compound; symmetry; case; functional; remark; energy relative to the diamond structure [meV/atom]
rhombohedral graphite (C); R-3m; starting from the C2/m structure; LCBOP (force field); doubtful: it includes the strain energy of another functional's geometry; -23.82